Simulation summary

Formula	Symmetry	Case	Theory	Remark	Result
KNaSr2Cl6	R3, rhombohedral	[11-20] axis strained uniaxially by +1.5%	PET-OMat-S+D3(BJ) (machine-learned potential)	-	strain energy 0.424 meV per atom; applied uniaxial stress (σ > 0 for tension) 0.308 GPa
SnMg2F6	P-62m, hexagonal	[0001] axis strained uniaxially by +1%	LDA	-	strain energy 0.289 meV per atom; applied uniaxial stress (σ > 0 for tension) 0.873 GPa
SnS	Imm2, orthorhombic	[001] axis strained uniaxially by +1%	rev-vdW-DF2	-	strain energy 0.415 meV per atom; applied uniaxial stress (σ > 0 for tension) 0.626 GPa
FeCoNi6	Cmcm, orthorhombic	(010) in-plane biaxial strain of +1%, no out-of-plane cell relaxation	MEAM (force field)	-	strain energy 2.762 meV per atom; mean in-plane stress σ∥ (positive = tensile) 3.883 GPa
MgGeO3	R3, rhombohedral	-1.2% equibiaxial strain in (0001)	r²SCAN	-	strain energy 4.233 meV per atom; mean in-plane stress σ∥ (positive = tensile) -5.577 GPa
PtSCl2	P-1, triclinic	-1.2% equibiaxial strain in (100)	vdW-DF-C09	doubtful: it relaxed to a cell whose proportions differ from the given one's by over 8%	strain energy 0.955 meV per atom; mean in-plane stress σ∥ (positive = tensile) -0.619 GPa
Hf3Ti2Se9Te	P3m1, trigonal	[11-20] axis strained uniaxially by -1.5%	r2SCAN+D3(BJ)	-	strain energy 2.130 meV per atom; applied uniaxial stress (σ > 0 for tension) -1.736 GPa
BiAs2Te3	P-3m1, trigonal	+1.2% shear deformation between [1-100] and [0001]	r2SCAN+D3(BJ)	-	strain energy 0.414 meV per atom; σ_shear 0.390 GPa
Hf2PtSe3Te3	Cm, monoclinic	[100] axis strained uniaxially by +0.8%	r2SCAN+D3(BJ)	-	strain energy 0.121 meV per atom; applied uniaxial stress (σ > 0 for tension) 0.221 GPa
MnAgCuAl	F-43m	-2% biaxial strain in the (001) plane	MACE-MPA-0 (machine-learned potential)	-	strain energy 1.060 meV per atom; mean in-plane stress σ∥ (positive = tensile) -0.447 GPa
distorted-rutile NbO2	I41/a, tetragonal	+0.5% equibiaxial strain in (001)	rev-vdW-DF2	-	strain energy 0.665 meV per atom; mean in-plane stress σ∥ (positive = tensile) 1.714 GPa
pyrite-type PbO2	Pa-3	+4.5% uniaxial strain along [001]	TM	-	strain energy 9.895 meV per atom; applied uniaxial stress (σ > 0 for tension) 5.596 GPa
Pb4SnS2Se3	R-3m, rhombohedral	+1% equibiaxial strain in (0001)	CHGNet 0.3.0 (machine-learned potential)	-	strain energy 0.376 meV per atom; mean in-plane stress σ∥ (positive = tensile) 0.210 GPa
Sc2Ni6B	Fm-3m, cubic	[110] axis strained uniaxially by +2.4%	PET-OMat-S (machine-learned potential)	-	strain energy 2.017 meV per atom; applied uniaxial stress (σ > 0 for tension) 2.139 GPa
Sb8S9	R-3m	-2.4% uniaxial strain along [1-100], other dimensions held	optPBE-vdW	-	strain energy 4.322 meV per atom; applied uniaxial stress (σ > 0 for tension) -2.169 GPa
Nb5Se4	I4/m, tetragonal	[100] axis strained uniaxially by -0.75%	PET-OMAD-S (machine-learned potential)	-	strain energy 0.336 meV per atom; applied uniaxial stress (σ > 0 for tension) -0.775 GPa
CsNaBr2	P4/nmm, tetragonal	+1.5% equibiaxial strain in (001)	GGA-PBEsol	-	strain energy 1.594 meV per atom; mean in-plane stress σ∥ (positive = tensile) 0.461 GPa
Sr2AuZn	P21/m, monoclinic	+0.75% equibiaxial strain in (001)	PET-MAD-S 1.6 (machine-learned potential)	-	strain energy 0.536 meV per atom; mean in-plane stress σ∥ (positive = tensile) 0.378 GPa
BaPd2S4	P21/m, monoclinic	-0.8% equibiaxial strain in (001)	PET-OMat-S (machine-learned potential)	-	strain energy 0.700 meV per atom; mean in-plane stress σ∥ (positive = tensile) -0.611 GPa
Eu2O2Se	P-3m1	+1.5% uniaxial strain along [11-20]	PET-OMat-S (machine-learned potential)	-	strain energy 1.088 meV per atom; applied uniaxial stress (σ > 0 for tension) 1.237 GPa
ZrSiTe	-	2D form, uniaxial ε = +1% along the shortest lattice translation	CHGNet 0.3.0 (machine-learned potential)	-	strain energy 1.343 meV per atom; uniaxial stress as force per unit width (positive for tension) 1.392 N/m
Ba3Y4O9	R3, rhombohedral	+2.4% equibiaxial strain in (0001)	GGA-PBEsol	-	strain energy 13.48 meV per atom; mean in-plane stress σ∥ (positive = tensile) 5.470 GPa
Sc6Mn3AlGa2C3	C2/m, monoclinic	[100] axis strained uniaxially by -1.6%	MACE-MPA-0 (machine-learned potential)	-	strain energy 1.684 meV per atom; applied uniaxial stress (σ > 0 for tension) -2.221 GPa
CoNi7	Fm-3m, cubic	(001) in-plane biaxial strain of -1.5%, no out-of-plane cell relaxation	MACE-MPA-0 (machine-learned potential)	-	strain energy 7.753 meV per atom; mean in-plane stress σ∥ (positive = tensile) -7.925 GPa